ωB97M-V/SMD//B3LYP-D4 predicts that transition state 2 of the aqueous-phase WO₂(OH)-OWO₂OH + H₃PO₄ reaction (W–O scission, cluster model of WO₃) (1 further explicit water, etchant at 1 mol/L, a path on which the metal first binds the new group; at this point: W-O forms) has a Wiberg bond order between the central W and the leaving O of 0.81, a charge of the central W in Knizia's intrinsic atomic orbital scheme of 2.07 e, a net atomic charge of the leaving O from IAO population analysis of -0.78 e and a Wiberg bond order of the W–O bond being formed of 0.11.

ωB97M-V/SMD//B3LYP-D4 predicts that the second intermediate along the pathway by which HBr breaks the W–O bond of WO₂(OH)-OWO₂OH (a cluster representing WO₃) in water (3 further explicit waters, etchant at 1 mol/L, its parts already together, a path on which the metal first binds the new group; at this point: with the bond whole and a new group other than water on the metal) has a Wiberg bond order between the central W and the leaving O of 0.25, a charge of the central W in Knizia's intrinsic atomic orbital scheme of 1.92 e, a net atomic charge of the leaving O from IAO population analysis of -0.83 e and a W-Br Wiberg bond order (new bond) of 0.61.